amorphous SiO2 with 4.1 OH per nm², reaction [CHO2]* + HfCp(NMe2)3 → NMe2* + [CHO2]Hf(C5H5)(NMe2)2 (HfCp(NMe2)3 = (cyclopentadienyl)tris(dimethylamido)hafnium) at a full inhibitor layer of HCOOH (bound by HCOOH + OH* → CHO2* + H2O; 4.1 per nm²), less one molecule per cell,, 1.45 nm² cell, gas at 10 Pa by transition-state theory on HSE06-D3(BJ)//r²SCAN+rVV10 (remark: not checked against measurements; from a constrained structure, not a true saddle; one patch of a glass that a learned potential made; the slab has a lower form; with estimated vibrations) → base-10 logarithm of the unimolecular rate constant from the adsorbed state in s⁻¹ at 250 °C 1.4
a-Ta$_2$O$_5$ with a surface OH coverage of 4.7 per nm², reaction O-[C5H13O2Si]* + MoO2Cl2 → O-MoO2Cl* + [C5H13O2Si]Cl at a full inhibitor layer of trimethoxy(propyl)silane (bound by Si(nPr)(OMe)3 + H* → SiC5H13O2* + CH4O; 1.6 per nm²), less one molecule per cell,, in-plane cell area 1.27 nm², pressure of the gas 10 Pa by transition-state theory on ωB97M-V//r²SCAN+rVV10 (remark: not checked against measurements; an unconfirmed saddle; one patch of a glass that a learned potential made; the slab has a lower form; with estimated vibrations) → base-10 logarithm of the unimolecular rate constant from the adsorbed state in s⁻¹ at 400 °C -1.6
a-Al$_2$O$_3$ with a surface OH coverage of 7.2 per nm², reaction InCp → In* + C5H5* (InCp = (cyclopentadienyl)indium), in-plane cell area 1.11 nm², pressure of the gas 10 Pa by transition-state theory on rev-vdW-DF2//r²SCAN+rVV10 (remark: this method missed its lab check on sticking probabilities; a higher saddle may lie on the way; one patch of a glass that a learned potential made; other bonds change too; the adsorbed molecule has a nearly broken bond; the slab has a lower form; with estimated vibrations) → base-10 logarithm of the unimolecular rate constant from the adsorbed state in s⁻¹ at 250 °C 4.2
Ru (0001), bare, reaction Hf(NMe2)4 → Hf(NMe2)3* + NMe2* (Hf(NMe2)4 = tetrakis(dimethylamido)hafnium) at a full inhibitor layer of 1,3-dimethylimidazol-2-ylidene (bound by IMe → C5H7N2* + ½ H2; 3.8 per nm²), in-plane cell area 1.57 nm², pressure of the gas 10 Pa by transition-state theory on optB88-vdW//r²SCAN+rVV10 (remark: not checked against measurements; from a constrained structure, not a true saddle; with estimated vibrations) → base-10 logarithm of the unimolecular rate constant from the adsorbed state in s⁻¹ at 250 °C -61.4
a-HfO$_2$ with a surface OH coverage of 6.7 per nm², reaction [C2H2N3]* + Hf(NMe2)4 → NMe2* + [C2H2N3]Hf(NMe2)3* (Hf(NMe2)4 = tetrakis(dimethylamido)hafnium) at a full inhibitor layer of 1,2,4-triazole (bound by triazole + OH* → C2H2N3* + H2O; 4.2 per nm²), less one molecule per cell,, in-plane cell area 1.19 nm², pressure of the gas 10 Pa by transition-state theory on rev-vdW-DF2//r²SCAN+rVV10 (remark: not checked against measurements; from a constrained structure, not a true saddle; one patch of a glass that a learned potential made; with estimated vibrations) → base-10 logarithm of the unimolecular rate constant from the adsorbed state in s⁻¹ at 250 °C 1.0
amorphous Si$_3$N$_4$ with surface densities of 4.3 NH$_2$ and 4.3 NH per nm², reaction N-H* + HfCl4 → N-HfCl3* + HCl at a full inhibitor layer of butyltrihydroxysilane (bound by Si(nBu)(OH)3 + NH2* → SiC4H11O3* + NH3; 3.4 per nm²), in-plane cell area 1.16 nm², pressure of the gas 10 Pa by transition-state theory on ωB97M-V//r²SCAN+rVV10 (remark: not checked against measurements; an unconfirmed saddle; its edge-sharing tetrahedra may be unusually reactive; one patch of a glass that a learned potential made; the slab has a lower form; with estimated vibrations) → base-10 logarithm of the unimolecular rate constant from the adsorbed state in s⁻¹ at 250 °C -10.0
W (110), bare, reaction [C4H7O]* + Ru(tmm)(CO)3 → [C4H7O]Ru(tmm)(CO)2* + CO (Ru(tmm)(CO)3 = tricarbonyl(trimethylenemethane)ruthenium) at a full inhibitor layer of butanal (bound by butanal → C4H7O* + ½ H2; 4.0 per nm²), in-plane cell area 1.48 nm², pressure of the gas 10 Pa by transition-state theory on optB88-vdW//r²SCAN+rVV10 (remark: not checked against measurements; from a constrained structure, not a true saddle; with estimated vibrations) → base-10 logarithm of the unimolecular rate constant from the adsorbed state in s⁻¹ at 250 °C -17.7